Computed values

When the point defect Au$_\text{Ga}$ (4-fold site) in Sr$_{2}$ZnGa$_{3}$Al$_{4}$ in P-4m2 (1 in every 12 substituted) is calculated with r²SCAN+SOC, the average DOS within approximately ±0.4 eV of the Fermi level is 0.247 states/eV per atom.